Computed values

Ca2MgB2N4 (I-42d) by PBEsol => total magnetic moment per atom 0.0 μB/atom
Ca4(O2)F6(001) surface (C2/m) by r²SCAN+rVV10 => γ_surf 0.6 J/m²
Be2AsN3 (Imm2), temperature: 300, bands: hse06, carriers: holes, doping: 19 by strained cells' levels (r²SCAN, without spin-orbit coupling) => DP constant for holes 3.0 eV
Ag3PSe4 (P2_12_12) by HSE06 => theoretical energy gap 1.3 eV